With LDA, we obtain for Ag2 Co3 Cu2 in C2/m, #12 an average DOS within approximately ±0.2 eV of the Fermi level of 0.823 states/eV per atom, a spin polarization near EF of -57.11 % and a maximum local spin moment of 1.534 μ_B. With PET-OMat-S (machine-learned potential), we obtain for paramontroseite VO2 in Pnma (+2% uniaxial strain along [001]) (remark: doubtful: it relaxed to a cell whose proportions differ from the given one's by over 8%) a strain energy of 1.088 meV atom⁻¹ and a longitudinal stress in uniaxial tension (+) or compression (−) of 1.423 GPa.